DFT results

HSE06 on r²SCAN geometries predicts that an O atom (bonded to 2 Ga and 1 Zn; 2.34 Å from the defect) at an O vacancy (charge +2; the missing O was bonded to 3 Ga; nearest metals Ga at 2.3 Å, Ga at 2.6 Å, Ga at 2.8 Å, Ga at 2.8 Å and Zn at 2.9 Å) in amorphous oxide with a metal composition of In:Ga:Zn = 1:3:2 (remark: such values missed their lab check; a learned potential made the glass) has a quadrupole coupling C_Q of ¹⁷O of 5.95 MHz.